Computed values

crystal	symmetry	theory	result
monoclinic AuIrTe4	P2/m	DFT (r2SCAN)	transmittance of daylight through a film 10 nm thick 20 %; plasmonic quality −ε1/ε2 at 633 nm 0.00; reflectance at 633 nm 53 %; contrast of the reflectance between polarisations at 633 nm 7 points
tetragonal BiGe2Sr5	I4/mcm	DFT (r2SCAN)	transmittance of daylight through a film 10 nm thick 26 %; plasmonic quality −ε1/ε2 at 633 nm 0.00; reflectance at 633 nm 40 %; contrast of the reflectance between polarisations at 633 nm 2 points; mean ε2 of the transitions between bands from 800 to 2500 nm 5.7; mean absorption of a small sphere in water from 700 to 1350 nm 3.13 μm² per μm³
monoclinic CrO4Re	C2/m	r2SCAN+rVV10	transmittance of daylight through a film 10 nm thick 57 %; plasmonic quality −ε1/ε2 at 633 nm 0.00; reflectance at 633 nm 34 %; contrast of the reflectance between polarisations at 633 nm 25 points; redness a* less yellowness b* -4.9
trigonal Sb4Se4Si	P-3m1	r2SCAN+D4	transmittance of daylight through a film 10 nm thick 12 %; width of the hyperbolic range of photon energy 0.00 eV; chroma C* 3; lightness L* 82; redness a* -2; yellowness b* 3
orthorhombic Cu2SnTe3	Imm2	r2SCAN+rVV10	transmittance of daylight through a film 10 nm thick 43 %; plasmonic quality −ε1/ε2 at 1064 nm 0.00; reflectance at 1064 nm 44 %; contrast of the reflectance between polarisations at 1064 nm 5 points
monoclinic S3TiV	P2_1/m	DFT (r2SCAN)	transmittance of daylight through a film 10 nm thick 55 %; plasmonic quality −ε1/ε2 at 633 nm 0.00; reflectance at 633 nm 31 %; contrast of the reflectance between polarisations at 633 nm 8 points; mean ε2 of the transitions between bands from 800 to 2500 nm 15.2; mean absorption of a small sphere in water from 700 to 1350 nm 7.5 μm² per μm³
cubic CGaY3	Pm-3m	DFT (r2SCAN)	transmittance of daylight through a film 10 nm thick 27 %; plasmonic quality −ε1/ε2 at 633 nm 0.00; reflectance at 633 nm 45 %; contrast of the reflectance between polarisations at 633 nm 0 points; mean ε2 of the transitions between bands from 800 to 2500 nm 16.7; mean absorption of a small sphere in water from 700 to 1350 nm 4.08 μm² per μm³
SnGe	F-43m	r2SCAN+rVV10	transmittance of daylight through a film 10 nm thick 29 %; plasmonic quality −ε1/ε2 at 633 nm 0.00; reflectance at 633 nm 46 %; contrast of the reflectance between polarisations at 633 nm 0 points; redness a* less yellowness b* 5.8
Cu2ZnGeTe3S	Cm	r2SCAN+rVV10	transmittance of daylight through a film 10 nm thick 54 %; plasmonic quality −ε1/ε2 at 633 nm 0.00; reflectance at 633 nm 29 %; contrast of the reflectance between polarisations at 633 nm 3 points; mean ε2 of the transitions between bands from 800 to 2500 nm 6.1; mean absorption of a small sphere in water from 700 to 1350 nm 4.0 μm² per μm³
orthorhombic CaGe2Pt2U	Imm2	DFT (r2SCAN)	transmittance of daylight through a film 10 nm thick 23 %; plasmonic quality −ε1/ε2 at 633 nm 0.00; reflectance at 633 nm 54 %; contrast of the reflectance between polarisations at 633 nm 5 points; redness a* less yellowness b* -4.6
Ho2PtBr2	R-3m	DFT (r2SCAN)	transmittance of daylight through a film 10 nm thick 78 %; plasmonic quality −ε1/ε2 at 633 nm 0.00; reflectance at 633 nm 29 %; contrast of the reflectance between polarisations at 633 nm 6 points
monoclinic Cu2Te3Ti	C2/m	r2SCAN+rVV10	transmittance of daylight through a film 10 nm thick 31 %; plasmonic quality −ε1/ε2 at 1064 nm 0.00; reflectance at 1064 nm 43 %; contrast of the reflectance between polarisations at 1064 nm 5 points
orthorhombic Co2N	Pnnm	DFT (r2SCAN)	transmittance of daylight through a film 10 nm thick 19 %; plasmonic quality −ε1/ε2 at 633 nm 0.17; reflectance at 633 nm 62 %; contrast of the reflectance between polarisations at 633 nm 4 points; redness a* less yellowness b* -3.9
Sr4Ir6O19	I23	DFT (r2SCAN)	transmittance of daylight through a film 10 nm thick 88 %; plasmonic quality −ε1/ε2 at 633 nm 0.78; reflectance at 633 nm 45 %; contrast of the reflectance between polarisations at 633 nm 0 points; mean ε2 of the transitions between bands from 800 to 2500 nm 21.8; mean absorption of a small sphere in water from 700 to 1350 nm 17.1 μm² per μm³
tetragonal As4Hg2SiSn	I-4	DFT (r2SCAN)	transmittance of daylight through a film 10 nm thick 32 %; plasmonic quality −ε1/ε2 at 633 nm 0.00; reflectance at 633 nm 44 %; contrast of the reflectance between polarisations at 633 nm 5 points; redness a* less yellowness b* 5.3
rhombohedral Sb10Se3	R-3m	DFT (r2SCAN)	transmittance of daylight through a film 10 nm thick 10 %; plasmonic quality −ε1/ε2 at 633 nm 0.00; reflectance at 633 nm 63 %; contrast of the reflectance between polarisations at 633 nm 6 points; mean ε2 of the transitions between bands from 800 to 2500 nm 28.7; mean absorption of a small sphere in water from 700 to 1350 nm 2.4 μm² per μm³
MnCo3Si4	R3	DFT (r2SCAN)	transmittance of daylight through a film 10 nm thick 25.3 %; plasmonic quality −ε1/ε2 at 555 nm 0.00; reflectance at 555 nm 45 %; contrast of the reflectance between polarisations at 555 nm 2 points
rhombohedral AgBiTe2	R-3m	DFT (r2SCAN)	transmittance of daylight through a film 10 nm thick 5 %; plasmonic quality −ε1/ε2 at 633 nm 0.00; reflectance at 633 nm 74 %; contrast of the reflectance between polarisations at 633 nm 4 points
Pr2BiN	P4/nmm	DFT (r2SCAN)	transmittance of daylight through a film 10 nm thick 35 %; plasmonic quality −ε1/ε2 at 633 nm 0.00; reflectance at 633 nm 37 %; contrast of the reflectance between polarisations at 633 nm 1 points; mean ε2 of the transitions between bands from 800 to 2500 nm 9.5; mean absorption of a small sphere in water from 700 to 1350 nm 4.2 μm² per μm³
monoclinic AuO2Pd	C2/m	DFT (r2SCAN)	transmittance of daylight through a film 10 nm thick 43 %; plasmonic quality −ε1/ε2 at 633 nm 0.00; reflectance at 633 nm 39 %; contrast of the reflectance between polarisations at 633 nm 4 points; mean ε2 of the transitions between bands from 800 to 2500 nm 13.9; mean absorption of a small sphere in water from 700 to 1350 nm 5.6 μm² per μm³
rhombohedral Bi8Se9	R-3m	r2SCAN+rVV10	transmittance of daylight through a film 10 nm thick 17 %; plasmonic quality −ε1/ε2 at 633 nm 0.00; reflectance at 633 nm 47 %; contrast of the reflectance between polarisations at 633 nm 5 points